Simulation summary

Task: estimate the PBEsol result for a MgHfAs2(11-20) slab (space group R-3m) (5.7 Å thick layer).
Answer: surface energy 1.38 J/m²

Q: What does r2SCAN give for a Ge5S2Se2Te(010) slab (space group Cm) (3.9 Å thick layer) (remark: doubtful: it includes the strain energy of another functional's geometry)?
A: The surface energy is 0.12 J/m².